At the r²SCAN+rVV10 level, La₆Sb₃As₂Te (C2/m, #12) shows a formation enthalpy of -1.69 eV per atom.
At the r2SCAN meta-GGA level, Zn₄Cu₂Y₃ (C2/m, #12) shows a formation enthalpy of -0.36 eV per atom.
According to r2SCAN meta-GGA, PbSbO2I (Cmcm) has a formation enthalpy of -1.23 eV per atom.
According to r2SCAN meta-GGA, InHg₂TlF₈ (P1̄, #2) has a formation enthalpy of -2.02 eV per atom.
According to r2SCAN meta-GGA, Al₄ScCa (F4̄3m, #216) has a formation enthalpy of -0.40 eV per atom.
At the r2SCAN meta-GGA level, MoRh4Ir (Cmmm) shows a formation enthalpy of -0.21 eV per atom.
According to r2SCAN meta-GGA, NbTaGe (Pnma, #62) has a formation enthalpy of -0.47 eV per atom.
At the r2SCAN meta-GGA level, SrCuVO4(OH) (P212121) shows a formation enthalpy of -2.22 eV per atom.
At the r2SCAN meta-GGA level, MnPS (Pmn2₁, #31) shows a formation enthalpy of -0.54 eV per atom.
According to r2SCAN meta-GGA, BaLaRh2In4 (Amm2) has a formation enthalpy of -0.66 eV per atom.
At the r2SCAN meta-GGA level, ZrTiCo2 (P4/mmm) shows a formation enthalpy of -0.33 eV per atom.
At the r²SCAN+rVV10 level, AgTa4Te8 (R-3m) shows a formation enthalpy of -0.28 eV per atom.